The reaction Ru(tmm)(CO)3 → Ru(tmm)(CO)2* + CO (Ru(tmm)(CO)3 = tricarbonyl(trimethylenemethane)ruthenium) on H-terminated Si(110) (one H per top-layer Si atom) (A = 1.25 nm² per cell) was studied in HSE06-D3(BJ)//r2SCAN+rVV10 (remark: r2SCAN+rVV10 missed its lab check on barriers), where its reaction barrier from the adsorbed state equals 1.80 eV and its apparent barrier (transition state vs. separated reactants) equals 1.35 eV.

Within optB88-vdW//r2SCAN+rVV10, the reaction MoOCl4 → MoCl4* + O* on Ru(0001) at full monolayer H* coverage on fcc sites (A = 1.01 nm² per cell) (remark: r2SCAN+rVV10 missed its lab check on barriers; crowded by its periodic images; the adsorbed molecule is an ion) is found to have a reaction barrier from the adsorbed state of 1.75 eV.